crystal	system	functional	remark	Xe 3d5/2 binding energy (referenced to the vacuum level of the adsorbate-free surface, calibrated to one measured line) [eV]
bare GaAs(110)	Xe atom (no bond to the surface) of reacted XeF2 (split into Xe (with no bond to the surface), F (on Ga) and F (on As)), coverage 0.74 per nm²	PBEsol ΔSCF on r2SCAN+rVV10 geometries	its lab check passed, but had no case like this; other products may be lower	675.09